{"compound": "Zr5NbC5", "space_group": "C2/m", "method": "DFT-PBEsol", "bulk modulus [GPa]": 219}
{"compound": "Cu₂O₅Rh(314̄) surface", "space_group": "C2/c", "method": "DFT-r2SCAN", "surface energy [J/m2]": 1.04}